Calculations on Pca2₁ ZrO$_2$ with 6.25% Ge on the cation sites ((001) film at +2% biaxial strain, one quasi-random Zr30Ge2O64 cell, uniform polarization reversal with the polar and spacer layers swapping roles) with r²SCAN+rVV10 (remark: not checked against measurements; the path passes a structure below both polar states) yield a ferroelectric switching barrier of 2.0 meV per formula unit.
With LDA, we obtain for Pca2₁ ZrO$_2$ with 6.25% Y on cation sites, compensated by vacancies on 1.56% of O sites ((001) film at +1% biaxial strain, one quasi-random Zr30Y2O63 cell, uniform polarization reversal with oxygen crossing the cation planes, through Pbcm) (remark: not checked against measurements) a ferroelectric switching barrier of 134.2 meV per formula unit, an energy difference between the reversed and initial states at fixed dopant positions of 2.4 meV per formula unit and a switched charge density along c divided by two (P$_s$) of 66.7 μC cm⁻².
With LDA, we obtain for wurtzite Al$_{0.83}$Sc$_{0.17}$N with 8.33% La on the cation sublattice (stress-free, one quasi-random Al36Sc8La4N48 cell, lowest unconstrained path found for polarization reversal in 48 formula units) (remark: not checked against measurements) a ferroelectric switching barrier of 59.6 meV per formula unit.
With LDA, we obtain for Pca2₁ HfO$_2$ with 6.25% Co on cation sites, compensated by vacancies on 3.12% of O sites (stress-free, one quasi-random Hf30Co2O62 cell, uniform polarization reversal through the tetragonal structure) (remark: not checked against measurements) a ferroelectric switching barrier of 48.6 meV per formula unit, an energy difference between the reversed and initial states at fixed dopant positions of 16.9 meV per formula unit and a switched charge density along c divided by two (P$_s$) of 49.0 μC cm⁻².
Calculations on ZrO$_2$, polar orthorhombic Pca21 structure, O sublattice 1.56% vacant with no charge compensation (stress-free, Zr32O63 cell, lowest unconstrained path found for polarization reversal in 32 formula units) with HSE06 on r²SCAN+rVV10 geometries (remark: not checked against measurements; a path that begins at a vacancy wasn't tried) yield a ferroelectric switching barrier of 39.1 meV per formula unit.
Calculations on Sc-substituted polar orthorhombic Hf$_{0.5}$Zr$_{0.5}$O$_2$ with Sc on 6.25% of cation sites, having compensating vacancies on 1.56% and uncompensated vacancies on 1.56% of its O sites (stress-free, one quasi-random Hf15Zr15Sc2O62 cell, uniform polarization reversal through the tetragonal structure) with LDA (remark: not checked against measurements) yield a ferroelectric switching barrier of 34.9 meV per formula unit, an energy difference between the reversed and initial states at fixed dopant positions of 4.3 meV per formula unit and a switched charge density along c divided by two (P$_s$) of 52.2 μC cm⁻².
With r²SCAN+rVV10, we obtain for wurtzite GaN with 4.17% La on the cation sublattice (stress-free, one quasi-random Ga46La2N48 cell, lowest unconstrained path found for polarization reversal in 48 formula units) (remark: not checked against measurements) a ferroelectric switching barrier of 107.2 meV per formula unit.
Calculations on polar orthorhombic (Pca21) ZrO2 with Ce on 6.25% of the cation sites ((111) film at -3% biaxial strain, one quasi-random Zr30Ce2O64 cell, uniform polarization reversal through the tetragonal structure) with PBEsol (remark: not checked against measurements) yield a ferroelectric switching barrier of 24.0 meV per formula unit, an energy difference between the reversed and initial states at fixed dopant positions of 10.1 meV per formula unit and a switched charge density along c divided by two (P$_s$) of 56.4 μC cm⁻².
With r²SCAN+rVV10, we obtain for wurtzite ZnO with Mg on 50% of the cation sites ((0001) film at +1% biaxial strain, one quasi-random Zn24Mg24O48 cell, lowest unconstrained path found for polarization reversal in 48 formula units) (remark: not checked against measurements) a ferroelectric switching barrier of 53.5 meV per formula unit.
With HSE06 on r²SCAN+rVV10 geometries, we obtain for wurtzite GaN with 16.7% Sc on the cation sublattice ((0001) film at +2% biaxial strain, one quasi-random Ga40Sc8N48 cell, uniform polarization reversal through the layered hexagonal structure) (remark: not checked against measurements) a ferroelectric switching barrier of 355.8 meV per formula unit.
Calculations on wurtzite AlN with 16.7% Y on the cation sublattice ((0001) film at -3% biaxial strain, one quasi-random Al40Y8N48 cell, uniform polarization reversal through the layered hexagonal structure) with PBEsol (remark: not checked against measurements) yield a ferroelectric switching barrier of 546.3 meV per formula unit and an energy difference between the reversed and initial states at fixed dopant positions of 7.1 meV per formula unit.
Calculations on Pca2₁ HfO$_2$ with 6.25% Ce on the cation sites ((111) film at +2% biaxial strain, one quasi-random Hf30Ce2O64 cell, uniform polarization reversal with the polar and spacer layers swapping roles) with PBEsol (remark: not checked against measurements; another path to the same state is lower) yield a ferroelectric switching barrier of 58.1 meV per formula unit.
With r²SCAN+rVV10, we obtain for charge-compensated V-doped polar orthorhombic HfO$_2$ (Pca2_1) with V on 12.5% and vacancies on 3.12% of the cation sites (stress-free, one quasi-random Hf27V4O64 cell, uniform polarization reversal with the polar and spacer layers swapping roles) (remark: not checked against measurements) a ferroelectric switching barrier of 59.5 meV per formula unit, an energy difference between the reversed and initial states at fixed dopant positions of 22.3 meV per formula unit and a switched charge density along c divided by two (P$_s$) of 44.7 μC cm⁻².
Calculations on Ge-doped polar orthorhombic (Pca2_1) Hf$_{0.5}$Zr$_{0.5}$O$_2$ with Ge on 6.25% of the cation sites and uncompensated vacancies on 3.12% of the O sites (stress-free, one quasi-random Hf15Zr15Ge2O62 cell, uniform polarization reversal with oxygen crossing the cation planes, through Pbcm) with r2SCAN (remark: not checked against measurements) yield a ferroelectric switching barrier of 152.9 meV per formula unit, an energy difference between the reversed and initial states at fixed dopant positions of 1.1 meV per formula unit and a switched charge density along c divided by two (P$_s$) of 73.6 μC cm⁻².
With r2SCAN, we obtain for polar orthorhombic (Pca21) HfO2 with Sc on 3.12% of the cation sites and Ta on 3.12% of the cation sites (stress-free, one quasi-random Hf30ScTaO64 cell, uniform polarization reversal with the polar and spacer layers swapping roles) (remark: not checked against measurements) a ferroelectric switching barrier of 58.7 meV per formula unit, an energy difference between the reversed and initial states at fixed dopant positions of -0.2 meV per formula unit and a switched charge density along c divided by two (P$_s$) of 52.1 μC cm⁻².
Calculations on wurtzite GaN with 50% Sc on the cation sublattice ((0001) film at -2% biaxial strain, one quasi-random Ga24Sc24N48 cell, lowest unconstrained path found for polarization reversal in 48 formula units) with PBEsol (remark: not checked against measurements) yield a ferroelectric switching barrier of 72.9 meV per formula unit.
With r2SCAN, we obtain for Si-doped polar orthorhombic (Pca2_1) HfO$_2$ with Si on 6.25% of the cation sites and uncompensated vacancies on 3.12% of the O sites (stress-free, one quasi-random Hf30Si2O62 cell, uniform polarization reversal with oxygen crossing the cation planes, through Pbcm) (remark: not checked against measurements) a ferroelectric switching barrier of 202.6 meV per formula unit, an energy difference between the reversed and initial states at fixed dopant positions of 24.7 meV per formula unit and a switched charge density along c divided by two (P$_s$) of 79.3 μC cm⁻².
Calculations on polar orthorhombic Hf$_{0.5}$Zr$_{0.5}$O$_2$ whose cation sites are 3.12% Gd and 3.12% Ga, with 1.56% of the O sites vacant to compensate (stress-free, one quasi-random Hf15Zr15GdGaO63 cell, lowest unconstrained path found for polarization reversal in 32 formula units) with r²SCAN+rVV10 (remark: not checked against measurements) yield a ferroelectric switching barrier of 32.4 meV per formula unit.
With LDA, we obtain for wurtzite Al0.83Sc0.17N with Lu on 16.7% of the cation sites (stress-free, one quasi-random Al32Sc8Lu8N48 cell, lowest unconstrained path found for polarization reversal in 48 formula units) (remark: not checked against measurements) a ferroelectric switching barrier of 60.3 meV per formula unit.
Calculations on polar orthorhombic HfO$_2$ whose cation sites are 6.25% Gd and 3.12% Si, with 1.56% of the O sites vacant to compensate (stress-free, one quasi-random Hf29Gd2SiO63 cell, uniform polarization reversal with oxygen crossing the cation planes, through Pbcm) with HSE06 on r²SCAN+rVV10 geometries (remark: not checked against measurements) yield a ferroelectric switching barrier of 175.9 meV per formula unit.
With HSE06 on r²SCAN+rVV10 geometries, we obtain for wurtzite Al$_{0.67}$Sc$_{0.33}$N co-doped with Ti on 4.17% of cation sites and C on 4.17% of anion sites (stress-free, one quasi-random Al30Sc16Ti2C2N46 cell, lowest unconstrained path found for polarization reversal in 48 formula units) (remark: not checked against measurements) a ferroelectric switching barrier of 66.9 meV per formula unit.
With LDA, we obtain for Y- and Ta-codoped o-Hf$_{0.5}$Zr$_{0.5}$O$_2$ (Pca2₁), Y at 6.25% and Ta at 6.25% of the cation sublattice (stress-free, one quasi-random Hf14Zr14Y2Ta2O64 cell, uniform polarization reversal through the tetragonal structure) (remark: not checked against measurements) a ferroelectric switching barrier of 45.7 meV per formula unit, an energy difference between the reversed and initial states at fixed dopant positions of -4.0 meV per formula unit and a switched charge density along c divided by two (P$_s$) of 56.0 μC cm⁻².
Calculations on Pca2₁ Hf$_{0.5}$Zr$_{0.5}$O$_2$ with 6.25% Ti on the cation sites ((111) film at -3% biaxial strain, one quasi-random Hf15Zr15Ti2O64 cell, lowest unconstrained path found for polarization reversal in 32 formula units) with HSE06 on r²SCAN+rVV10 geometries (remark: not checked against measurements; the path passes a structure below both polar states) yield a ferroelectric switching barrier of 19.5 meV per formula unit.
Calculations on Pca2₁ HfO$_2$ with 3.12% Ca on cation sites, compensated by vacancies on 1.56% of O sites ((111) film at -2% biaxial strain, one quasi-random Hf31CaO63 cell, uniform polarization reversal with the polar and spacer layers swapping roles) with HSE06 on r²SCAN+rVV10 geometries (remark: not checked against measurements) yield a ferroelectric switching barrier of 49.8 meV per formula unit.
With PBEsol, we obtain for Pca2₁ ZrO$_2$ with 6.25% Si on the cation sites ((111) film at -1% biaxial strain, one quasi-random Zr30Si2O64 cell, uniform polarization reversal with oxygen crossing the cation planes, through Pbcm) (remark: not checked against measurements) a ferroelectric switching barrier of 146.2 meV per formula unit, an energy difference between the reversed and initial states at fixed dopant positions of -5.9 meV per formula unit and a switched charge density along c divided by two (P$_s$) of 78.4 μC cm⁻².
With PBEsol, we obtain for ZrO$_2$:(Nb,N) in the polar Pca2₁ phase, 12.5% cation-site Nb and 6.25% anion-site N (stress-free, one quasi-random Zr28Nb4O60N4 cell, uniform polarization reversal through the tetragonal structure) (remark: not checked against measurements; the tetragonal structure is distorted) a ferroelectric switching barrier of 42.8 meV per formula unit, an energy difference between the reversed and initial states at fixed dopant positions of -0.5 meV per formula unit and a switched charge density along c divided by two (P$_s$) of 55.3 μC cm⁻².
With PBEsol, we obtain for Y- and Ta-codoped o-Hf$_{0.5}$Zr$_{0.5}$O$_2$ (Pca2₁), Y at 3.12% and Ta at 3.12% of the cation sublattice (stress-free, one quasi-random Hf15Zr15YTaO64 cell, uniform polarization reversal through the tetragonal structure) (remark: not checked against measurements) a ferroelectric switching barrier of 54.7 meV per formula unit, an energy difference between the reversed and initial states at fixed dopant positions of -1.0 meV per formula unit and a switched charge density along c divided by two (P$_s$) of 54.1 μC cm⁻².
With PBEsol, we obtain for polar orthorhombic (Pca21) HfO2 with Zr on 75% of the cation sites, with the dopants filling adjacent cation planes in turn, normal to the polar phase's b axis (stress-free, Zr24Hf8O64 cell, uniform polarization reversal through the tetragonal structure) (remark: not checked against measurements) a ferroelectric switching barrier of 50.2 meV per formula unit, an energy difference between the reversed and initial states at fixed dopant positions of -0.1 meV per formula unit and a switched charge density along c divided by two (P$_s$) of 54.5 μC cm⁻².
With r²SCAN+rVV10, we obtain for wurtzite Al$_{0.67}$Sc$_{0.33}$N with 8.33% Y on the cation sublattice ((0001) film at -3% biaxial strain, one quasi-random Al28Sc16Y4N48 cell, uniform polarization reversal through the layered hexagonal structure) (remark: not checked against measurements) a ferroelectric switching barrier of 399.3 meV per formula unit and an energy difference between the reversed and initial states at fixed dopant positions of 7.1 meV per formula unit.
With r2SCAN, we obtain for Pca2₁ HfO$_2$ with 6.25% Ti on the cation sites ((111) film at -3% biaxial strain, one quasi-random Hf30Ti2O64 cell, uniform polarization reversal through the tetragonal structure) (remark: not checked against measurements) a ferroelectric switching barrier of 35.1 meV per formula unit, an energy difference between the reversed and initial states at fixed dopant positions of -4.3 meV per formula unit and a switched charge density along c divided by two (P$_s$) of 57.6 μC cm⁻².
With PBEsol, we obtain for Pca2₁ Hf$_{0.5}$Zr$_{0.5}$O$_2$ with 6.25% Ge on the cation sites ((111) film at 0% biaxial strain, one quasi-random Hf15Zr15Ge2O64 cell, uniform polarization reversal with the polar and spacer layers swapping roles) (remark: not checked against measurements; another path to the same state is lower) a ferroelectric switching barrier of 50.7 meV per formula unit.
Calculations on wz-GaN:Ca,Zr with 16.7% Ca and 16.7% Zr as percentages of all cation sites (stress-free, one quasi-random Ga32Ca8Zr8N48 cell, lowest unconstrained path found for polarization reversal in 48 formula units) with LDA (remark: not checked against measurements) yield a ferroelectric switching barrier of 67.6 meV per formula unit.